Computed values

| crystal | space group | case | theory | result |
|---|---|---|---|---|
| Ga5RuSc | P4/mmm, #123 | - | PET-OMat-S (machine-learned potential) | bulk modulus K 91 GPa |
| AlWTa2 | P4/mmm, #123 | - | r2SCAN | density 14.17 g/cm^3; ⟨d_NN⟩ 2.794 Å; length of lattice vector a 3.334 Å; lattice constant c 6.039 Å; average Al-site bond length (8 nearest neighbors) 2.811 Å |
| CuAuCdSiTe4 | I-4 | - | optB88-vdW | V/N 31.0 Å³ per atom |
| ZnV3 | P4/mmm, #123 | - | LDA | minimum optical phonon frequency ω_min at the Γ point (imaginary modes negative) 175.1 cm-1 |
| HfZnN2 | P3m1, #156 | - | PBEsol | V/N 11.9 Å³ per atom |
| Al2CuAgSe4 | I-4, #82 | - | PET-MAD-S 1.6+D3(BJ) (machine-learned potential) | bulk modulus K 64 GPa |
| Be2ZnCdS4 | Pc | - | PBEsol | CBM effective mass 0.28 m_0 |
| AuAgCu | I4mm | - | PET-OMAD-S (machine-learned potential) | bulk modulus K 139 GPa |
| ScCsS2 | P6_3/mmc, #194 | at 3 GPa | HSE06 | calculated band gap E_g 2.55 eV |
| Mg3GeC2N6 | C2/m, #12 | - | revTPSS | CBM effective mass 0.63 m_0 |
| CSi9 | I-4, #82 | - | PBEsol | elastic tensor component C13 74.50 GPa; elastic tensor component C33 183.6 GPa; elastic tensor component C44 88.89 GPa; Poisson's ratio from the Hill-averaged bulk and shear moduli 0.229; empirically predicted hardness H_V 10.90 GPa; polycrystalline longitudinal elastic wave velocity v_l 9.062 km/s |
| Cu3Al3SeS5 | P31m | - | B3LYP+SOC | calculated lowest direct bandgap 0.857 eV |
| CuK4CsO2S | P4/mmm, #123 | - | PBEsol+U | V/N 27.6 Å³ per atom |
| IrNiSi4 | R-3m | - | TPSS | V/N 14.3 Å³ per atom |
| Ba2Sb2O5 | P2_1/c, #14 | - | MACE-MPA-0+D3(BJ) (machine-learned potential) | bulk modulus K 63 GPa |
| Ga5InAs3Sb3 | P3m1, #156 | - | PBEsol | elastic tensor component C44 28.23 GPa; Poisson's ratio from the Hill-averaged bulk and shear moduli 0.260; empirically predicted hardness H_V 4.893 GPa; polycrystalline longitudinal elastic wave velocity v_l 4.261 km/s; transverse wave speed c_T in a polycrystalline solid 2.429 km/s; Debye temperature (elastic) 269.4 K |